Calculated properties

compound; space group; method; long-time d-shell moment in the paramagnet (maximum over sites) [Bohr magnetons]; max. d-shell μ_inst [Bohr magnetons]
LuFe4Al8; I4/mmm; PBEsol+DMFT; 0.975; 1.917